{"compound": "LuTaO4", "space_group": "P-4m2", "method": "GGA-PBE", "a-axis length [Å]": 3.550, "lattice parameter c [Å]": 5.324, "D_calc [g/cm^3]": 10.39, "experimental value": "LuTaO4 (phase not stated): density = 9.75 g/cm³"}